DFT results

TASK gives a zinc-on-tungsten substitution in tungstenite (tungsten(IV) sulfide) (P6₃/mmc, #194) (1/8 substitution) (remark: doubtful: the moment doesn't fit the electron count, so bands are partly filled on this k-mesh) a net μ_spin per cell of 0.563 μ_B and a largest single-site spin moment (m_max) of 0.161 μ_B.